Calculated properties

formula	case	theory	remark	¹⁷O quadrupolar coupling constant C_Q [MHz]
InGaZnO4 quenched into the amorphous state at 270 K ps⁻¹	O atom (bonded to 1 In, 2 Ga and 1 Zn; 3.96 Å from the defect) at interstitial H (charge -1; as H on metal; nearest metals Ga at 1.8 Å, Zn at 1.8 Å, Zn at 2.0 Å, Ga at 2.7 Å and In at 3.5 Å)	LAK on r²SCAN geometries	such values missed their lab check; a learned potential made the glass; usually not the lowest form at this charge	-2.36